We ran r²SCAN with HSE06's shift on glassy Si30.3B11.2O21.1N37.5 (remark: a learned potential made the glass) and found that its calculated optical band gap E_g from the Tauc plot is 4.74 eV and its n (λ = 633 nm) is 1.801.

When glassy Si21.7Mg7.7Y6.2Ti3.1O50.9N10.4 is calculated with DFT-HSE06 (remark: a learned potential made the glass), the calculated electronic gap counting tail states is 3.99 eV.

When glassy Al44.8O31.5N23.8 is calculated with DFT-r2SCAN (remark: a learned potential made the glass), the static relative permittivity is 9.45.

We ran r²SCAN with HSE06's shift on amorphous As34Sb33Te33 (remark: a learned potential made the glass) and found that its n (λ = 1550 nm) is 5.132.

When glassy SiN:H (54 at.% Si, 25 at.% N and 21 at.% H, density 2.555 g/cm³) is calculated with r²SCAN with HSE06's shift (remark: a learned potential made the glass; this method failed a lab check: refractive index), the n (λ = 633 nm) is 3.143.

We ran DFT-r2SCAN on glassy Hf26.3Ti7O66.7 (remark: a learned potential made the glass) and found that its static relative permittivity is 20.4.

We ran DFT-r2SCAN on glassy Al13.6Hf10.2Ta10.2O66.1 (remark: a learned potential made the glass) and found that its static relative permittivity is 14.8.

We ran DFT-r2SCAN on glassy silicon-arsenic-tellurium-selenium (23 at.% Si, 18 at.% As, 18 at.% Te and 41 at.% Se) (remark: a learned potential made the glass) and found that its static relative permittivity is 8.91.

When amorphous Co55B29P16 is calculated with DFT-r2SCAN (remark: a learned potential made the glass), the mass density is 7.200 g/cm^3, the average atomic coordination is 10.6, the mean bond length ⟨d⟩ is 2.300 Å and the ΔE_form is -0.113 eV atom⁻¹.

When glassy Al32.6Si6.2O61.2 is calculated with r²SCAN+rVV10 (remark: a learned potential made the glass), the mass density is 3.008 g/cm^3, the elastic modulus is 136 GPa, the cation coordination number (mean) is 4.48, the mean bond length ⟨d⟩ is 1.780 Å and the ΔE_form is -3.16 eV atom⁻¹.

We ran r²SCAN with HSE06's shift on glassy Ge4.3Nb3.3Al1.7Te23.8O66.9 (remark: a learned potential made the glass) and found that its calculated optical band gap E_g from the Tauc plot is 3.77 eV and its n (λ = 633 nm) is 2.117.

When glassy Al28.6Si11.1O50.6N9.6 is calculated with r²SCAN+rVV10 (remark: a learned potential made the glass), the mass density is 3.000 g/cm^3, the elastic modulus is 152 GPa, the cation coordination number (mean) is 4.40, the mean bond length ⟨d⟩ is 1.783 Å and the ΔE_form is -2.79 eV atom⁻¹.

When amorphous Sb41Ga15Si13Te31 is calculated with r²SCAN with HSE06's shift (remark: a learned potential made the glass), the n (λ = 1550 nm) is 4.704.

We ran r²SCAN+rVV10 on glassy Al36Hf7.4O32.3N24.3 (remark: a learned potential made the glass) and found that its mass density is 4.569 g/cm^3, its elastic modulus is 183 GPa, its cation coordination number (mean) is 4.44, its mean bond length ⟨d⟩ is 1.902 Å and its ΔE_form is -2.43 eV atom⁻¹.

When glassy Nb17.5Al15.5O67 is calculated with r²SCAN with HSE06's shift (remark: a learned potential made the glass), the calculated optical band gap E_g from the Tauc plot is 4.35 eV and the n (λ = 633 nm) is 1.979.

When glassy Hf27.1La8.1O61.5N3.2 is calculated with r²SCAN with HSE06's shift (remark: a learned potential made the glass), the calculated optical band gap E_g from the Tauc plot is 4.60 eV and the n (λ = 633 nm) is 2.106.